DFT results

With LAK on r2SCAN geometries, we obtain for a metal with a share of the trapped electrons at an O vacancy (charge 0) in amorphous InGaZnO4 of low density (4.75 g/cm³) (remark: such values missed their lab check; a learned potential made the glass; some sites aren't minima in HSE06; some sites include a lasting rearrangement of the glass) a gallium-71 quadrupolar coupling magnitude C_Q averaged across 18 sites where the atom is gallium of 18.6 MHz, a minimum absolute ⁷¹Ga quadrupolar coupling constant C_Q among 18 sites where that atom is Ga of 9.8 MHz, a ⁷¹Ga QCC magnitude (C_Q), max. of 18 sites where the metal is Ga of 27.6 MHz and a 1σ spread in the absolute ⁷¹Ga quadrupole coupling constant C_Q across 18 sites where the atom is Ga of 6.3 MHz.

With HSE06 on r2SCAN geometries, we obtain for the nearest metal to an H on metal at an O vacancy holding one H (charge +1) in amorphous In-Ga oxide (In:Ga = 1:2) (remark: such values missed their lab check; a learned potential made the glass; some sites aren't minima in HSE06; some sites include a lasting rearrangement of the glass) a gallium-71 quadrupolar coupling magnitude C_Q averaged across 21 sites where the atom is gallium of 23.3 MHz, a minimum absolute ⁷¹Ga quadrupolar coupling constant C_Q among 21 sites where that atom is Ga of 6.0 MHz, a ⁷¹Ga QCC magnitude (C_Q), max. of 21 sites where the metal is Ga of 47.0 MHz, a 1σ spread in the absolute ⁷¹Ga quadrupole coupling constant C_Q across 21 sites where the atom is Ga of 10.6 MHz, a mean abs. C_Q(⁷¹Ga), 13 GaO_3H_1 sites of 23.1 MHz and a mean abs. C_Q(⁷¹Ga), 8 GaO_4H_1 sites of 23.5 MHz.

Calculations on a metal with a share of the trapped electrons at an O vacancy holding one H (charge -1; with two electrons trapped on metals) in a-In–Ga–Zn–O with cation ratio In:Ga:Zn = 10:1:1 with HSE06 on r2SCAN geometries (remark: such values missed their lab check; a learned potential made the glass; most sites may ionize in a larger cell; some sites aren't minima in HSE06; some sites include a lasting rearrangement of the glass; most sites are probably less stable than at charge +1) yield a gallium-71 quadrupolar coupling magnitude C_Q averaged across 7 sites where the atom is gallium of 21.3 MHz, a minimum absolute ⁷¹Ga quadrupolar coupling constant C_Q among 7 sites where that atom is Ga of 13.1 MHz, a ⁷¹Ga QCC magnitude (C_Q), max. of 7 sites where the metal is Ga of 53.3 MHz and a 1σ spread in the absolute ⁷¹Ga quadrupole coupling constant C_Q across 7 sites where the atom is Ga of 14.2 MHz.

With HSE06 on r2SCAN geometries, we obtain for a metal with a share of the trapped electrons at interstitial H (charge -1; with two electrons trapped on metals) in a-In–Ga–Zn–O with cation ratio In:Ga:Zn = 2:1:2 (remark: such values missed their lab check; a learned potential made the glass; some sites may ionize in a larger cell; most sites include a lasting rearrangement of the glass; most sites are probably less stable than at charge +1) a gallium-71 quadrupolar coupling magnitude C_Q averaged across 4 sites where the atom is gallium of 16.1 MHz, a minimum absolute ⁷¹Ga quadrupolar coupling constant C_Q among 4 sites where that atom is Ga of 9.2 MHz, a ⁷¹Ga QCC magnitude (C_Q), max. of 4 sites where the metal is Ga of 22.5 MHz and a 1σ spread in the absolute ⁷¹Ga quadrupole coupling constant C_Q across 4 sites where the atom is Ga of 6.6 MHz.

Calculations on a metal with a share of the trapped electrons at an O vacancy holding one H (charge -1; with two electrons trapped on metals) in a-In–Ga–Zn–O with cation ratio In:Ga:Zn = 3:1:2 with LAK on r2SCAN geometries (remark: such values missed their lab check; a learned potential made the glass; most sites may ionize in a larger cell; some sites aren't minima in HSE06; most sites are probably less stable than at charge +1) yield a gallium-71 quadrupolar coupling magnitude C_Q averaged across 6 sites where the atom is gallium of 18.8 MHz, a minimum absolute ⁷¹Ga quadrupolar coupling constant C_Q among 6 sites where that atom is Ga of 14.5 MHz, a ⁷¹Ga QCC magnitude (C_Q), max. of 6 sites where the metal is Ga of 24.0 MHz and a 1σ spread in the absolute ⁷¹Ga quadrupole coupling constant C_Q across 6 sites where the atom is Ga of 3.2 MHz.